Simulation summary

* anti-K2NiF4-type Ca4Bi2O: PBEsol average volume per atom 25.8 Å3/atom